A neutral O-site vacancy (site 2 of 3) in orthorhombic tridymite (silica) [C222_1] (36-atom cell) was studied in DFT-PBE, where its average outward relaxation of the first-neighbor shell around the defect equals -0.449 angstrom and its maximum host-atom displacement Δr_max equals 0.882 angstrom. A neutral Bi vacancy (next to 6 Te) in Bi2Te2Se [R3m] (35-atom cell) was studied in PBE+D3(BJ), where its average outward relaxation of the first-neighbor shell around the defect equals -0.095 angstrom and its maximum host-atom displacement Δr_max equals 0.156 angstrom. A neutral S-on-Te antisite (site 2 of 2) in Mg6S3SeTe2 [Pmm2] (24-atom cell) was studied in DFT-PBEsol, where its average outward relaxation of the first-neighbor shell around the defect equals -0.249 angstrom and its maximum host-atom displacement Δr_max equals 0.259 angstrom. A neutral Al-site vacancy in alpha-aluminum fluoride [R-3c] (32-atom cell) was studied in DFT-PBE, where its average outward relaxation of the first-neighbor shell around the defect equals -0.038 angstrom and its maximum host-atom displacement Δr_max equals 0.244 angstrom.